Crystal  System  Method  Remark  Result
amorphous oxide of Ga and Zn in the atomic ratio 2:1  O atom (bonded to 2 Ga and 1 Zn; 3.85 Å from the defect) (the lower in coupling of 2 such) at interstitial H (charge +1; as a hydroxyl; nearest metals Zn at 2.4 Å, Zn at 2.5 Å, Ga at 2.6 Å, Zn at 2.7 Å and Ga at 3.0 Å)  DFT (r2SCAN)  such values missed their lab check; a learned potential made the glass; includes a lasting rearrangement of the glass; the sign means little, as η is near 1  electric quadrupole coupling constant C_Q of the O-17 nucleus -2.90 MHz; quadrupolar asymmetry 0.91
a-In–Ga–Zn–O with cation ratio In:Ga:Zn = 1:1:2  O atom (neighbours Ga at 1.87 Å (which has 4 O), Zn at 2.00 Å (4 O), In at 2.04 Å (4 O); 2.48 Å from the defect) at an O vacancy (charge +2; the missing O was bonded to 1 In, 1 Ga and 1 Zn; nearest metals In at 2.2 Å, Ga at 2.3 Å, Zn at 2.4 Å, Zn at 3.2 Å and Zn at 3.3 Å)  LAK on r²SCAN geometries  such values missed their lab check; a learned potential made the glass  electric quadrupole coupling constant C_Q of the O-17 nucleus 5.43 MHz; quadrupolar asymmetry 0.73
amorphous oxide of In and Zn in the atomic ratio 2:1  O atom (bonded to 3 In; 3.25 Å from the defect) at an O vacancy (charge +2; the missing O was bonded to 1 In and 3 Zn; nearest metals Zn at 1.8 Å, Zn at 2.0 Å, In at 2.7 Å, Zn at 2.7 Å and In at 3.3 Å)  LAK on r²SCAN geometries  such values missed their lab check; a learned potential made the glass  electric quadrupole coupling constant C_Q of the O-17 nucleus -3.39 MHz
a-In–Ga–Zn–O with cation ratio In:Ga:Zn = 3:2:1  O atom (bonded to 2 In and 1 Ga; to 3 In and 1 Ga without the defect; 3.04 Å from the defect) at an O vacancy holding one H (charge -1; as H on metal; the missing O was bonded to 2 In and 1 Ga; nearest metals Ga at 1.7 Å, In at 1.8 Å, In at 2.2 Å, Ga at 3.1 Å and Ga at 3.4 Å)  HSE06 on r²SCAN geometries  such values missed their lab check; a learned potential made the glass; it may ionize in a larger cell; metals trap two of the electrons, and in HSE06 such forms are almost never as stable as charge +1  electric quadrupole coupling constant C_Q of the O-17 nucleus 4.54 MHz
a-In–Ga–Zn–O with cation ratio In:Ga:Zn = 1:2:1  O atom (bonded to 1 In and 3 Ga; 3.25 Å from the defect) at an O vacancy with one H 3.5 Å away (charge -1; as H on metal; the missing O was bonded to 1 In and 2 Ga; the metals nearest to the vacant site are In at 1.5 Å, Ga at 1.7 Å, In at 2.6 Å, Ga at 2.9 Å and Ga at 3.2 Å)  HSE06 on r²SCAN geometries  such values missed their lab check; a learned potential made the glass; metals trap two of the electrons, and in HSE06 such forms are almost never as stable as charge +1  electric quadrupole coupling constant C_Q of the O-17 nucleus 3.02 MHz
amorphous In-Ga-Zn oxide (In:Ga:Zn = 2:3:1)  O atom (bonded to 1 In and 2 Ga; 2.45 Å from the defect) at interstitial H (charge +1; as a hydroxyl; nearest metals Zn at 2.3 Å, Zn at 2.4 Å, Ga at 2.4 Å, Ga at 2.5 Å and In at 3.0 Å)  DFT (r2SCAN)  such values missed their lab check; a learned potential made the glass  electric quadrupole coupling constant C_Q of the O-17 nucleus 4.12 MHz; quadrupolar asymmetry 0.78
low-density a-InGaZnO4 (ρ = 5.24 g/cm³)  O atom (bonded to 2 In and 1 Ga; 2.86 Å from the defect) at an O vacancy with one H 2.8 Å away (charge -1; as H on metal; the missing O was bonded to 2 Ga and 2 Zn; the metals nearest to the vacant site are Ga at 1.5 Å, Ga at 1.6 Å, Zn at 2.5 Å, Zn at 2.8 Å and Ga at 3.6 Å)  DFT (r2SCAN)  such values missed their lab check; a learned potential made the glass; metals trap two of the electrons, and in HSE06 such forms are almost never as stable as charge +1  electric quadrupole coupling constant C_Q of the O-17 nucleus 4.61 MHz; quadrupolar asymmetry 0.56
a-In–Ga–Zn–O with cation ratio In:Ga:Zn = 4:1:1  O atom (of a hydroxyl; neighbours Zn at 2.06 Å (which has 4 O), Zn at 2.18 Å (4 O), In at 2.35 Å (6 O); H at 0.969 Å; 0.97 Å from the defect) at an O vacancy holding two H (charge +2; as one H on metal and a hydroxyl; the missing O was bonded to 3 In and 1 Zn; nearest metals In at 2.1 Å, In at 2.3 Å, Zn at 2.3 Å, In at 2.6 Å and Ga at 3.3 Å)  HSE06 on r²SCAN geometries  such values missed their lab check; a learned potential made the glass  electric quadrupole coupling constant C_Q of the O-17 nucleus -6.11 MHz; quadrupolar asymmetry 0.02